First-principles data

compound & symmetry & system & theory & remark & γ$_{surf}$ [J m-2] \\
\hline
MgSc4PdCu2 & R-3m & (11-20) surface, 7.0 Å film & PET-OMAD-S (machine-learned potential) & - & 1.2 \\
AgPdSn$_4$(1 0 1) surface & P4/mmm & thickness t = 7.6 Å & HISS & doubtful: it includes the strain energy of another functional's geometry & 0.5 \\
GaTeY$_2$(11-20) surface & R-3m & thickness t = 10.1 Å & r2SCAN & - & 1.1 \\
BrCsO$_4$(0 0 1) surface & I4$_1$/amd & thickness t = 18.5 Å & PBEsol & - & 0.1 \\